Computed values

optB88-vdW predicts that TaNbSi2C4 in P3m1 (-4.5% biaxial strain in the (10-10) plane) (remark: doubtful) has a density of states within about 0.2 eV of the Fermi level of 0.328 states/eV per atom. MACE-MPA-0 (machine-learned potential) gives TiRu7 in Fm-3m a bulk modulus of 276 GPa. GGA-PBEsol gives nisbite (nickel diantimonide) (remark: without LO-TO splitting) a top optical phonon of 245 cm-1. r2SCAN+rVV10 gives PtTe in R-3m (+1.6% biaxial strain in the (0001) plane) a density of states within about 0.2 eV of the Fermi level of 0.451 states/eV per atom and a mean Fermi velocity of 8.215 10⁵ m/s. HSE06 hybrid DFT predicts that Sc2GaS in C2/m has a volume of 19 Å³/atom. PET-MAD-S 1.6 (machine-learned potential) gives Ti3Zr3Au2 in R32 a bulk modulus of 119 GPa. HSE06 hybrid DFT gives Ti3Mo2Si2C7 in R3m ((0001) in-plane biaxial strain of -0.75%) a calculated band gap of 0.0 eV. HSE06 hybrid DFT gives Cu2CdGeSe2Te2 in Fmm2 an energy of formation of -0.4 eV/atom.